Computed values

Task: estimate the r2SCAN-D4/SMD//B3LYP-D4 result for the cleavage of the Ga–P bond by HBr in water for the Ga(OH)$_2$(H$_2$O)-PH$_2$ cluster model of GaP (extra explicit H2O: 3, etchant: 1 mol/L, preassociated, pathway: metal binds incoming ligand first) (remark: this method missed its lab check; in ωB97M-V/SMD it lies below a neighboring minimum, so is no barrier from that side; includes the metal's uptake of water; the metal may hold too few waters).
Answer: Gibbs energy of the third transition state relative to the separated reactants (Ga-P breaks, 25 °C) -28.6 kJ/mol

Q: What does LC-ωPBE-D3(BJ)/SMD//B3LYP-D4 give for the cleavage of the Ge–O bond by H$_3$PO$_4$ in water for the GeCl(OH)$_2$-OGeH$_3$ cluster model of GeO$_2$ (3 additional explicit water molecules, 1 M etchant, associative mechanism) (remark: this method missed its lab check; in ωB97M-V/SMD it lies below a neighboring minimum, so is no barrier from that side)?
A: The Gibbs energy of the third transition state relative to the separated reactants (Ge-O breaks, 25 °C) is 28.4 kJ/mol.